Computed values

amorphous Zn50Ge30Si20 oxide | r2SCAN with HSE06's shift (remark: a learned potential made the glass) | index of refraction at 633 nm 1.760
a-Ge0.31Te0.49Se0.2 | r2SCAN with HSE06's shift (remark: a learned potential made the glass; this method failed a lab check: Tauc gap, between like materials) | theoretical optical gap E_opt from Tauc extrapolation 0.742 eV